VCu2Ge in P4/mmm, on the lattice of VZn2Ge / LDA / DOS near E<sub>F</sub> (about ±0.2 eV) 0.595 states/eV per atom / avg. Fermi velocity v<sub>F</sub> 2.983 10⁵ m/s
LaCu2 in P6/mmm, at 3 GPa / GGA-PBEsol / DOS near E<sub>F</sub> (about ±0.2 eV) 0.591 states/eV per atom / avg. Fermi velocity v<sub>F</sub> 5.465 10⁵ m/s / polarization-averaged intraband plasma energy 5.376 eV / in-plane Drude plasma frequency 5.782 eV / c-axis Drude plasma frequency 4.457 eV / directionally averaged resistivity–mean free path product 10.64 10⁻¹⁶ Ω m²